Computed values

LaAgO<sub>2</sub> (space group R-3m, No. 166) (on the lattice of LuAgO2) was studied in PBE (remark: doubtful), where its conduction-band effective mass equals 0.52 m0.
A 2D sheet of SbNbC<sub>2</sub> (+2.4% uniaxial strain in its plane, at right angles to a shortest lattice vector, other dimensions held) was studied in LDA, where its conduction-band effective mass equals 0.29 m0.
MgMnO<sub>3</sub> (space group I4/mcm, No. 140) was studied in PBE (remark: doubtful), where its conduction-band effective mass equals 0.38 m0.
Within PBE, SnSi<sub>4</sub>C<sub>5</sub> (space group I-4m2, No. 119) (-1.5% biaxial strain in the (100) plane) (remark: doubtful) is found to have a conduction-band effective mass of 0.38 m0.
Li<sub>2</sub>H<sub>2</sub>NCl (space group Pm, No. 6) was studied in vdW-DF, where its conduction-band effective mass equals 0.40 m0.
MgLaLuO<sub>4</sub> (space group I4mm, No. 107) was studied in MS2, where its conduction-band effective mass equals 0.53 m0.
Within PBEsol, Cs<sub>2</sub>Pb<sub>2</sub>Cl<sub>3</sub>Br<sub>3</sub> (space group P-4m2, No. 115) (+3% biaxial strain in the (001) plane, other dimensions held) is found to have a conduction-band effective mass of 0.27 m0.
iodine pentoxide (space group P2<sub>1</sub>/c, No. 14) (-1.5% biaxial strain in the (010) plane) was studied in r²SCAN, where its conduction-band effective mass equals 0.81 m0.
Within r²SCAN, SnSiO<sub>4</sub> (space group P321, No. 150) (on the lattice of GeSiO4) is found to have a conduction-band effective mass of 0.44 m0.
Within PBE, Al2AsSb (space group F-43m) (-1.5% biaxial strain in the (001) plane, other dimensions held) is found to have a conduction-band effective mass of 0.12 m0.
Within PBEsol, CsLi<sub>6</sub>BiO<sub>6</sub> (space group R-3m, No. 166) is found to have a conduction-band effective mass of 0.42 m0.
Within PBE, thortveitite-type manganese pyrovanadate (+1.5% uniaxial strain along [100]) (remark: doubtful: the gap is so narrow that the bands may be inverted) is found to have a conduction-band effective mass of 1.34 m0.
Within PBE, Zn2HfSnO6 (space group R3) is found to have a conduction-band effective mass of 0.28 m0.
Mo<sub>2</sub>SSe<sub>3</sub> (space group P-6m2, No. 187) (+1.5% biaxial strain in the (0001) plane) was studied in PBE+D3(BJ), where its conduction-band effective mass equals 0.75 m0.
Cd<sub>3</sub>PbS<sub>3</sub>Se (space group P3m1, No. 156) was studied in PBE, where its conduction-band effective mass equals 0.26 m0.
Pb<sub>3</sub>ZrTi<sub>2</sub>O<sub>9</sub> (space group P4mm, No. 99) (+0.5% uniaxial strain along [001]) was studied in PW91, where its conduction-band effective mass equals 0.79 m0.
Within PBE, AlB<sub>3</sub>N<sub>4</sub> (space group R3m, No. 160) (at 1.5 GPa) is found to have a conduction-band effective mass of 0.46 m0.
ScB<sub>5</sub>N<sub>6</sub> (space group Amm2, No. 38) was studied in r2SCAN+rVV10 (remark: doubtful), where its conduction-band effective mass equals 0.73 m0.
Hf<sub>3</sub>ZrO<sub>8</sub> (space group P-4m2, No. 115) was studied in r²SCAN, where its conduction-band effective mass equals 1.07 m0.
Within PW91, alpha-tungsten trioxide (space group P4/nmm, No. 129) (+2.25% uniaxial strain along [001], other dimensions held) (remark: doubtful) is found to have a conduction-band effective mass of 0.24 m0. Experimentally, unstrained WO3 (P21/c) has an electron mass of 0.9 m_e (298 K, approximate value).
Within r²SCAN, wurtzite cadmium sulfide is found to have a conduction-band effective mass of 0.16 m0. Experimentally, it has an electron mass of 0.21 m_e (hexagonal).
Within r²SCAN, SnTiO<sub>3</sub> (space group Amm2, No. 38) is found to have a conduction-band effective mass of 1.11 m0.
Al<sub>3</sub>NPAs (space group Imm2, No. 44) was studied in r²SCAN, where its conduction-band effective mass equals 0.22 m0.
Al<sub>3</sub>PAsSb (space group P3m1, No. 156) was studied in LAK, where its conduction-band effective mass equals 0.38 m0.